At the optB88-vdW level, CN₃Nb₂V₂ (P3m1) shows a calculated band-gap energy of 0.00 eV.
At the PET-OMAD-S+D3(BJ) (machine-learned potential) level, AgK₂Rb₃Sb₂ (R3̄m) shows a B_0 of 18 GPa.
According to ωB97X, Al₈P₅Sb₃ (Pm) has a calculated direct band gap of 5.291 eV.
According to DFT (PBEsol), SrRuGa (P4/nmm) has a volumetric mass density of 6.187 g/cc, a mean distance to the closest neighbouring atom of 2.689 Å, a cell parameter a of 4.544 Å, a lattice constant c of 6.717 Å and an average Ru-site bond length (4 nearest neighbors) of 2.484 Å.
According to M05, Pb4SSe3 (Pmmm) has a calculated direct band gap of 1.476 eV.
According to MS1, AlO₆RuSr₂ (Fm3̄m) (remark: not the ground state) has a maximum local spin moment of 1.940 Bohr magnetons.
At the mTASK level, HfSe₅Sn₂Te (Cm) shows a near-Fermi-level density of states (DOS, window half-width ≈ 0.2 eV) of 0.158 states/eV per atom.
According to MS2, IrRu₂Si₃ (P4/mmm) has a near-Fermi-level density of states (DOS, window half-width ≈ 0.2 eV) of 0.452 states/eV per atom.
At the DFT (PBEsol) level, SnGe (F-43m) (-2.25% biaxial strain in the (110) plane) shows a calculated band-gap energy of 0.00 eV.
At the r²SCAN-L level, Al₃In₂N₄Sb (Cm) shows a near-Fermi-level density of states (DOS, window half-width ≈ 0.2 eV) of 0.160 states/eV per atom.
At the r2SCAN meta-GGA level, TaPt (P4/mmm) (remark: without LO-TO splitting) shows a highest optical phonon frequency at Γ of 160 cm-1.
According to MS-PBEl, CaRu2GeP (I4mm) has a near-Fermi-level density of states (DOS, window half-width ≈ 0.2 eV) of 0.501 states/eV per atom.
At the HSE03 level, orthorhombic CuGeO3 (Pmma) (+0.5% biaxial strain in the (001) plane) (remark: not the ground state) shows a maximum local spin moment of 0.773 Bohr magnetons.
According to PBEsol on HSE06 bands + SOC, As₂Ga₃P (P3m1) (+1.5% uniaxial deformation along [0001]) has an isotropically averaged electron mobility μ_e at 300 K of 5524 cm2/V·s, an electron mobility parallel to the applied stress at 300 K of 5711 cm2/V·s, an electron mobility μ_e at 300 K averaged over directions normal to the stress axis of 5430 cm2/V·s, a μ_p at 300 K (isotropic average) of 636.9 cm2/V·s, a μ_p (∥ stress, 300 K) of 183.9 cm2/V·s and an average hole mobility perpendicular to the stress at 300 K of 863.4 cm2/V·s.
At the HSE06+D3(BJ) level, Ga₄S₂SeTe (Cm) shows a cell volume per atom of 23.9 Å³ per atom.
At the DFT-LDA level, Al₂TiZr (P4/mmm) shows a near-Fermi-level density of states (DOS, window half-width ≈ 0.4 eV) of 0.827 states/eV per atom.
At the HSE06 hybrid DFT level, In3GaN4 (I-42m) (+1% biaxial strain in the (001) plane) shows a calculated direct band gap of 0.907 eV.
According to DFT (PBEsol), Al₂BaSe₄ (I422) has an enthalpy of formation of -1.28 eV atom⁻¹.
At the r²SCAN+rVV10 level, Z phase (CrNTa) shows a cell volume per atom of 11.0 Å³ per atom.
At the PET-OMat-S (machine-learned potential) level, MoO₈PbSrW (I4̄) shows a single-crystal elastic constant C44 of 23.94 GPa, a ν_VRH of 0.322, a longitudinal sound velocity v_l (polycrystalline) of 3.948 km s⁻¹, a polycrystalline shear wave velocity of 2.024 km s⁻¹ and a Debye characteristic temperature from elastic data of 270.9 K.
At the HSE06 hybrid DFT level, CuRh₅ (P4/mmm) (16 GPa) shows a calculated band-gap energy of 0.00 eV.
According to PET-OMAD-S (machine-learned potential), Ca4GeSe5 (I4) has a shear modulus (VRH average) of 30.87 GPa, a Young's modulus E in the Hill approximation of 76.14 GPa, a single-crystal elastic constant C11 of 107.0 GPa, a single-crystal elastic constant C12 of 24.56 GPa, a single-crystal elastic constant C13 of 14.20 GPa and a single-crystal elastic constant C33 of 108.6 GPa.
At the HSE06 hybrid DFT level, NbW₃ (Cmcm) (remark: doubtful: it includes the strain energy of another functional's geometry) shows an enthalpy of formation of -0.05 eV atom⁻¹.
At the DFT-LDA level, Cd₂GeSc (P4/mmm) (remark: doubtful) shows a mean Fermi velocity ⟨v_F⟩ of 7.235 10⁵ m/s.
At the PET-OMat-S (machine-learned potential) level, OSc₃Y (Pm3̄m) (0.5 GPa) shows a softest optical mode frequency at q = 0 (negative if unstable) of 168.6 cm-1.
According to GFN1-xTB (tight binding), In6NP5 (Pmm2) has a B_0 of 67 GPa.
According to HSE06 hybrid DFT, Br₅NiRb₂ (I4mm) (cell parameters taken from Cs₂NiBr₅) has a maximum local spin moment of 1.141 Bohr magnetons.
At the WC level, H₅Rb₂Y (I4mm) shows a cell volume per atom of 30.9 Å³ per atom.
According to PET-OMat-S (machine-learned potential), MoAlN2 (I41/amd) has a single-crystal elastic constant C11 of 418.4 GPa, a single-crystal elastic constant C12 of 236.9 GPa, a single-crystal elastic constant C13 of 109.5 GPa, a single-crystal elastic constant C33 of 665.9 GPa and a single-crystal elastic constant C44 of -328.3 GPa.
According to r2SCAN meta-GGA, Br₂Cl₂CsCu₂Tl (C2) has a harmonic average of the effective mass of holes over crystal directions of 2.516 m_0, a highest Γ-point phonon frequency of the simulation cell of 379.3 cm-1 and a mixing energy relative to CsTlCu₂Cl₄ and CsTlCu₂Br₄ in the I222 structure of 2.8 meV atom⁻¹.
According to HSE06 hybrid DFT, AlGaGe₂Ta₈ (P422) has a longitudinal sound velocity v_l (polycrystalline) of 5.213 km s⁻¹, a polycrystalline shear wave velocity of 3.002 km s⁻¹ and a Debye characteristic temperature from elastic data of 387.7 K.
At the r2SCAN meta-GGA level, Ag₃AuLa₂ (Pmm2) (2 GPa) shows a softest optical mode frequency at q = 0 (negative if unstable) of 53.46 cm-1.